Calculated properties

Crystal	Symmetry	Theory	Magnetization M [μB/atom]
CrCo6Ga	Fm-3m	r²SCAN	0.67
LiMg(SO$_{4}$)F	#74	r2SCAN+U	0.00